Computed values

Ta at the Σ5 (001) twist grain boundary in fcc Ir, 1 solute atom per 0.74 nm² by PBEsol (remark: the same calculation in r2SCAN missed its lab check) -> E_seg at the most favorable segregation site, relative to a substitutional site in bulk Ir (negative if bound) -0.25 eV